Calculated properties

Q: What does PBEsol+DMFT give for RhPt₂Zn (Cmmm)?
A: The maximum long-time d-shell magnetic moment in the paramagnetic phase is 0.129 μ_B, the largest instantaneous d-shell moment m_inst is 1.243 μ_B and the quasiparticle mass renormalization is 1.103.

Q: What does N12 give for Fe₅Ga (Cmmm)?
A: The DOS within ~0.2 eV of E_F is 0.999 states/eV per atom, the electron spin polarization in an energy window around E_F is -20.53 % and the highest spin magnetic moment among all atomic sites is 2.269 μ_B.

Task: estimate the PBE0 result for Rb₂AuAgTe₂ (C2/m) (constrained to the Rb₂AuAgSe₂ lattice).
Answer: theoretical electronic band gap 2.5 eV

Q: What does rVV10 give for 1T-TaS₂ (+1.2% isotropic strain within the (0001) plane)?
A: The lowest optical-branch frequency at the BZ center (negative for an imaginary mode) is 196.7 1/cm.